asymmetric 52.2° grain boundary (3 -4 0)/(2 -11 10) (Σ75) in fcc Cu by r2SCAN meta-GGA (remark: not checked against measurements; may depend on the cell's size) -> grain-boundary energy γ$_{GB}$ 0.93 J/m2
Σ19 [1$\bar{1}$0] symmetric tilt boundary on (116) planes in face-centered cubic Ir by GGA-PBEsol (remark: the same calculation in r2SCAN missed its lab check; may depend on the cell's size) -> grain-boundary energy, γ$_{GB}$ 1.794 J/m2
Σ49 (9-14)[11-2] symmetric tilt grain boundary in bcc Mo by r2SCAN meta-GGA (remark: this method missed its lab check) -> grain-boundary energy γ$_{GB}$ 2.338 J/m2, excess volume per area, ΔV/A 0.29 Å